DFT results

Within DFT-HSE06, InSbTe₂ (R3̄m) (remark: doubtful: it includes the strain energy of another functional's geometry) is found to have a formation enthalpy of -0.18 eV/atom. The Vac_S[0] defect in Ga₂SSe₂ (Cc) (supercell of 30 atoms) was studied in evGW0@r2SCAN, where its calculated largest gap near E_F equals 2.850 eV and its calculated occupied-unoccupied gap equals 2.850 eV. The Mn_Mg defect in MgTaPd₆ (P4/mmm) (1 in every 4 substituted) was studied in DFT-r2SCAN, where its substitution energy E_sub equals 0.52 eV. Within DFT-PBEsol, the In_Zn defect (site 3 of 4) in Zn₆SSe₅ (Pmm2) (1 in every 24 substituted) is found to have a substitution energy E_sub of 1.53 eV. Within DFT-PBEsol, the Co₃Cu₂Al₂ (112̄0) surface (R3m) (5.2 Å thick) is found to have a density of states N(E) averaged over approximately E_F ± 0.2 eV of 0.848 states/eV per atom, a spin polarization near the Fermi level of -49.53 % and a highest spin magnetic moment among all atomic sites of 1.844 μ_B. the MnFe₂Ni₃ (010) surface (Amm2) (5.2 Å thick) was studied in DFT-HSE06, where its density of states N(E) averaged over approximately E_F ± 0.2 eV equals 0.233 states/eV per atom and its highest spin magnetic moment among all atomic sites equals 4.194 μ_B. the TaRu₂ (001) surface (I4₁/amd) (6.0 Å thick) was studied in r2SCAN+SOC, where its density of states N(E) averaged over approximately E_F ± 0.2 eV equals 0.961 states/eV per atom. the Zn₂GaNO₂ (100) surface (Cmc2₁) (4.8 Å thick) was studied in HISS, where its calculated electronic band gap equals 3.75 eV. Within DFT (LDA), the Vac_Al[0] defect (12-fold site) in Ti₂CoAl₂ (I4mm) (supercell of 25 atoms) is found to have a density of states N(E) averaged over approximately E_F ± 0.4 eV of 0.955 states/eV per atom. Within r2SCAN+rVV10, LiZrMn2Se6 (P-3m1) is found to have a length of lattice vector a of 3.690 Å and a unit-cell parameter c of 18.18 Å. Within DFT-HSE06, a neutral B interstitial in Pd5HgAs (P4/mmm) (28-atom cell, from the pure elements) (remark: doubtful: it includes the strain energy of another functional's geometry) is found to have a ΔE_f of 0.38 eV. Cd₂Hg₂ZnSe₄S (Cm) was studied in MACE-MPA-0 (machine-learned potential), where its formation enthalpy equals -0.47 eV/atom. N substituting for C in LaMo2Si2C (P4/mmm) (12.5% N) was studied in DFT-r2SCAN, where its length of lattice vector a equals 4.231 Å, its unit-cell parameter c equals 5.477 Å, its mean dopant-site bond length (CN = 4) equals 2.123 Å and its per-atom volume change ΔV/V_0 equals -0.265 %. Within LMBJ, Al₂NP (P1) (remark: doubtful) is found to have a hole effective mass m_h* harmonically averaged over directions of 0.532 m₀. The Ge_Si defect (next to 6 Ti) in WTi₅C₄Si₂ (P3m1) (1 in every 8 substituted) was studied in PBEsol+DMFT, where its long-time d-shell moment in the paramagnet (maximum over sites) equals 0.080 μ_B and its largest instantaneous d-electron local moment equals 1.543 μ_B. BaSr₃Zr₂S₄Te₄ (Amm2) was studied in DFT-HSE06 (remark: doubtful: the cell and its end members may not have kept one structure), where its energy of mixing ΔE_mix (reference states: Ba₂ZrS₂Te₂ and Sr₂ZrS₂Te₂, both in space group I4/mmm) equals 2.540 meV/atom.